Compound  Space group  Case  Functional  Result
HfSiO4  Cmmm  (010) surface, 6.5 Å film  DFT-LDA  electron affinity 5.71 eV
δ-zinc(II) chloride  -  -  RPBE  theoretical band gap 4.33 eV